Simulation summary

| compound | symmetry | functional | polycrystalline shear wave velocity [km s⁻¹] | Debye temperature from elastic constants [K] |
|---|---|---|---|---|
| InNiGaF6 | P312 | HISS | 1.904 | 252.0 |
| Ag2KCs3P2 | Pm | PBEsol | 1.317 | 138.5 |